Calculated properties

With r²SCAN on HSE06 geometries, we obtain for a Hg dopant on an Al site in α-Al₂O₃ (charge 0, spin 1/2, about C1 symmetry, nucleus: O with 3 Al at 1.83 to 1.98 Å and 1 Hg at 2.05 Å, 4.13 Å from the atom with the most spin) (remark: in a test radical the isotropic part was over 25% off the all-electron value) an a_iso(¹⁷O) of -48.2 MHz and an anisotropic ¹⁷O hyperfine coupling constant b (A∥ = a + 2b) of -35.5 MHz.
Calculations on the Al–La complex (Al_Si–La_Hf) in zircon-type HfSiO₄ (charge -1, spin 1/2, about C1 symmetry, nucleus: O with 1 Al at 1.75 Å and 2 Hf at 2.05 to 2.80 Å, with the most spin) with HSE06 yield an a_iso(¹⁷O) of -41.9 MHz, an anisotropic ¹⁷O hyperfine coupling constant b (A∥ = a + 2b) of -112 MHz, a CQ(¹⁷O) of -13.2 MHz, an asymmetry parameter η of 0.34, a N↑ − N↓ in the atom's Voronoi cell of 0.714 electrons and a s-orbital spin population in the atom's PAW sphere of 0.010 electrons.
Calculations on the B–F complex (B_Mg–F_O) in magnesium oxide MgO (charge -1, spin 1/2, about Cs symmetry, nucleus: O with 6 Mg at 2.09 to 2.13 Å, 3.02 Å from the atom with the most spin, mean of 2 alike) with DD-PBE0 on HSE06 geometries yield an a_iso(¹⁷O) of -15.4 MHz, an anisotropic ¹⁷O hyperfine coupling constant b (A∥ = a + 2b) of -1.66 MHz, a CQ(¹⁷O) of 0.36 MHz and a N↑ − N↓ in the atom's Voronoi cell of 0.012 electrons.
With HSE06, we obtain for the S–Sc complex (S_O–Sc_Hf) in monoclinic HfO₂ (charge 0, spin 1/2, on the O site with 3 Hf at a mean 2.08 Å, about C1 symmetry, nucleus: O with 3 Hf at 2.07 to 2.13 Å, 2.62 Å from the atom with the most spin) (remark: this charge is never the stable one) an a_iso(¹⁷O) of -5.19 MHz, an anisotropic ¹⁷O hyperfine coupling constant b (A∥ = a + 2b) of -3.87 MHz, a CQ(¹⁷O) of -1.37 MHz, an asymmetry parameter η of 0.89, a N↑ − N↓ in the atom's Voronoi cell of 0.022 electrons and a s-orbital spin population in the atom's PAW sphere of 0.001 electrons.
Calculations on the N–Y complex (N_O–Y_Zr) in ordered Hf₀.₅Zr₀.₅O₂ (Pc) (polar orthorhombic phase, Hf and Zr in alternate (001) planes, charge +1, spin 1/2, on the O site with 2 Hf and 1 Zr at a mean 2.11 Å, about C1 symmetry, nucleus: O with 1 N at 1.36 Å, 1 Hf at 2.10 Å and 1 Zr at 2.26 Å, 1.36 Å from the atom with the most spin) with HSE06 yield an a_iso(¹⁷O) of -22.6 MHz, an anisotropic ¹⁷O hyperfine coupling constant b (A∥ = a + 2b) of -40.1 MHz, a CQ(¹⁷O) of -10.6 MHz, an asymmetry parameter η of 0.46, a N↑ − N↓ in the atom's Voronoi cell of 0.223 electrons and a s-orbital spin population in the atom's PAW sphere of 0.004 electrons.
Calculations on a Se dopant on an O site in monoclinic ZrO₂ (P2₁/c) (charge +1, spin 1/2, on the O site with 3 Zr at a mean 2.09 Å, about C1 symmetry, nucleus: O with 3 Zr at 2.09 to 2.18 Å, 3.04 Å from the atom with the most spin) with DD-PBE0 on HSE06 geometries (remark: this charge is never the stable one) yield an a_iso(¹⁷O) of -6.69 MHz, an anisotropic ¹⁷O hyperfine coupling constant b (A∥ = a + 2b) of -3.93 MHz, a CQ(¹⁷O) of 1.57 MHz and a N↑ − N↓ in the atom's Voronoi cell of 0.028 electrons.